Calculated properties

crystal  space group  theory  remark  computed Eg [eV]  experiment
Si2Se  Pmmn, No. 59  HSE06+D3  -  0.1  -
In2SrP2  P63/mmc, No. 194  DD-r²SCANH with spin-orbit coupling  -  1.2  -
Gd6C3Cl5  C2/m, No. 12  r²SCAN  -  0.0  -
SnGa2MgN4  I-42m, No. 121  HSE06  -  2.4  -
BaPo  Fm-3m  DD-RSH-CAM with spin-orbit coupling  -  1.6  -
MgCdGe2As4  I-4  HSE06  -  1.0  -
KBa12Ag5  Immm  r²SCAN  -  0.0  -
PbZrO4  P2/c  HSE06  -  3.3  -
In4CaNa  P-6m2, No. 187  r²SCAN  -  0.0  -
Cu2SiTe2Se  Cmc21, No. 36  HSE06  -  1.0  -
Ca2Sb2Te5  P-3m1, No. 164  r²SCAN+rVV10  -  0.7  -
GaMgAgTe3  C2221, No. 20  r²SCAN  -  1.3  -
Sn2Sr5P6  Pbam, No. 55  G0W0 with spin-orbit coupling  -  1.3  -
InMg2N  Pmmn, No. 59  HSE06  -  0.0  -
La2Sr2O5  Cmce, No. 64  DD-RSH-CAM with spin-orbit coupling  -  6.1  -
FeMg3O4  Pm-3m, No. 221  r²SCAN+U  -  2.8  -
NiScBC  P4/nmm, No. 129  r²SCAN  -  0.0  -
SnZrO3  R3m, No. 160  HSE06  -  3.8  -
spodumene (AlLiSi2O6)  -  HSE06  -  7.5  -
BaCr2O4  Pmmn  HSE06  -  3.8  -
BaSb8  P-1, No. 2  HSE06  -  0.5  -
GaScMnS4  Imma, No. 74  HSE06  -  0.7  -
Sr4LaTe5  I4/mmm  r²SCAN+rVV10  -  0.0  -
ZrGe2O6  P-31m, No. 162  HSE06  -  5.4  -
InAsSe  Pnma  HSE06  -  1.4  -
Al2GeO5  Pnnm  HSE06  -  5.7  -
RbSmC2O6  C2/c, No. 15  HSE06  4f levels left out  6.2  -
Gd2S3-type Y2O3  Pnma  DD-r²SCANH with spin-orbit coupling  -  5.2  Y2O3 (Ia-3): band gap = 5.7 eV
Y2BaSi2O7F2  P-1, No. 2  r²SCAN  -  5.9  -
alpha-tin tungstate  -  evGW0  -  2.8  band gap = 1.7 eV (α, orthorhombic)
Ca3SiO5  P63mc  HSE06  -  4.4  -
SrCaSn  Pnma  HSE06  -  0.6  -